Calculated properties

Q: What does HSE give for a (10-11) thin film of Ni2AuIn4 (film thickness ~7 Å, plane indexed on the ordered lattice, Sn replacing the outermost In atoms)?
A: The calculated E_gap is 0.00 eV.

Task: estimate the r2SCAN+SOC result for a (110) slab of tetragonal La2ZnIn [P4/mmm, #123] (13.3 Å thick layer).
Answer: calculated E_gap 0.00 eV

Task: estimate the HISS result for a (110) thin film of Ti3RhPt2 (thickness ≈ 8 Å, indexed as {110} in the underlying tetragonal cell).
Answer: calculated E_gap 0.00 eV

Q: What does HSE give for a (110) slab of cubic Pd2AgSb [Fm-3m, #225] (11.4 Å thick layer)?
A: The calculated E_gap is 0.00 eV.

Experiment gives BiSeBr (Pnma) an optical gap of 1.54 eV (light polarised E perpendicular to c).
Task: estimate the sX-LDA result for trigonal BiSeBr [P3m1, #156].
Answer: calculated E_gap 1.68 eV

Task: estimate the LDA result for the (11-20) surface of SrAl [R-3m] (11.2 Å film).
Answer: calculated E_gap 0.00 eV

Task: estimate the LDA result for cubic ZrRhCuIn [F-43m, #216].
Answer: calculated E_gap 0.00 eV

Q: What does HISS give for tetragonal Mg2Hg4MnZnTe8 [I-42m, #121]?
A: The calculated E_gap is 1.39 eV.

Q: What does WC give for a (110) thin film of NiAu2Zn (~8 Å thick, outermost Au replaced by Ag)?
A: The calculated E_gap is 0.00 eV.

Task: estimate the HSE result for monoclinic W2CoRuCu3Ni [C2/m, #12].
Answer: calculated E_gap 0.00 eV

Task: estimate the r2SCAN+D3(BJ)-ATM result for hexagonal ScPtZn [P-62m, #189].
Answer: calculated E_gap 0.00 eV

Task: estimate the HSE12 result for a two-dimensional structure of tetragonal ordered YOBr0.5I0.5 [P4mm, #99] (1 layer thick).
Answer: calculated E_gap 4.83 eV

Q: What does HSE give for a (10-10) film of CdO (about 13 Å thick, with S for the outermost O)?
A: The calculated E_gap is 0.25 eV.

Task: estimate the HSE result for the (101) surface of Rb2VF2Br4 [I4/mmm] (11.6 Å film) (remark: doubtful: the step to a band edge, which was taken from another method's bands, may not hold here).
Answer: calculated E_gap 2.22 eV

Task: estimate the GGA-PBEsol result for a (11-20) slab of rhombohedral HgAsP [R3m, #160] (8.7 Å thick layer).
Answer: calculated E_gap 0.17 eV

Q: What does HSEsol give for the (001) surface of ScTiP [P4/nmm] (14.1 Å film)?
A: The calculated E_gap is 0.00 eV.

Q: What does r2SCAN+rVV10 give for orthorhombic B3P2N [Cmcm, #63] (remark: doubtful: the gap is so narrow that the bands may be crossed or inverted)?
A: The calculated E_gap is 0.11 eV.

Task: estimate the GGA-PBEsol result for monoclinic Ba4CuAu2Zn [Cm, #8].
Answer: calculated E_gap 0.00 eV

Q: What does HISS give for the (100) surface of Pt4Au [I4/m] (9.4 Å film)?
A: The calculated E_gap is 0.00 eV.

Measurements on Nb2SC (P63/mmc) find a band gap of 0 eV (a metal, no gap).
Q: What does GGA-PBEsol give for Nb2SC MAX phase [P63/mmc]?
A: The calculated E_gap is 0.00 eV.

Q: What does WC give for the (100) surface of TlIn4I5 [Immm] (7.2 Å film)?
A: The calculated E_gap is 1.19 eV.

Q: What does MS-B86bl give for the (010) surface of La2CoAg [P21/m] (8.9 Å film)?
A: The calculated E_gap is 0.00 eV.

Task: estimate the r²SCAN result for the (110) surface of RbKBrI [P4/mmm] (6.9 Å film).
Answer: calculated E_gap 4.81 eV

Q: What does vdW-DF3-opt2 give for a (110) slab of tetragonal WPtAu [P4/nmm, #129] (9.8 Å thick layer)?
A: The calculated E_gap is 0.00 eV.